* tetragonal AgCNH2S2 [I-42d], p-type carriers: HSE06+SOC thermopower at 900 K for a doping level of 1e+18 cm⁻³ 808 μV/K, thermopower at 900 K for a doping level of 1e+19 cm⁻³ 610 μV/K, thermopower at 900 K for a doping level of 1e+20 cm⁻³ 412 μV/K, thermopower at 900 K for a doping level of 1e+21 cm⁻³ 212 μV/K
* orthorhombic Ag2GeSiTe4 [Fmm2], electrons in the conduction band: HSE06+SOC thermopower at 900 K for a doping level of 1e+18 cm⁻³ -128 μV/K, thermopower at 900 K for a doping level of 1e+19 cm⁻³ -267 μV/K, thermopower at 900 K for a doping level of 1e+20 cm⁻³ -164 μV/K